Calculated properties

formula	space group	system	theory	remark	result	experiment
rutile TiO2	P42/mnm	(110) surface, 13.0 Å film	DFT (PBE)	doubtful: it includes the strain energy of another functional's geometry	surface energy σ 0.32 J m⁻²	TiO2 (rutile, P42/mnm): mean surface energy = 2.2 J/m² (anhydrous surface)
HfO2 (hafnium dioxide)	P42/nmc, No. 137	(1 0 0) surface, 9.0 Å film	HSE06@PBE	-	computed minimum vertical band gap 4.911 eV	bulk HfO2 (phase not stated): smallest direct gap = 5.9 eV
Ti2Nb2CN3	I4/mmm, No. 139	-	DFT (PBE)	doubtful: it includes the strain energy of another functional's geometry	enthalpy of mixing ΔH_mix from the P4/mmm end members TiNbN2 and TiNbC2 -14.97 meV per atom	-
AgAlSeTe	Cc, No. 9	-	PET-OMat-S (machine-learned potential)	-	mean atomic volume 28.3 A^3/atom	-